DFT results

InNb14W (space group P4/mmm) by r²SCAN => real part of the dielectric function at 633 nm -12, optical dielectric constant (imaginary part, 633 nm) 24
K3NaAm2O6 (space group C2/c) by r²SCAN => atomic volume 16 Å^3/atom
La6SbZn5 (space group Cmmm) by r²SCAN => spectral width of the hyperbolic regime 0.00 eV, average interband dielectric loss factor ε″ over the 800–2500 nm band 38
Ga7La3Pt4 (space group C2/m) by r²SCAN => plasma frequency 3.14 eV, √⟨v_F²⟩ 3.77 ×10⁵ m/s, ρ0 × λ 20.6 ×10⁻¹⁶ Ω m², ωp,min 2.41 eV, Drude plasma energy (maximum over directions) 3.83 eV, best-axis ρλ 14.8 ×10⁻¹⁶ Ω m²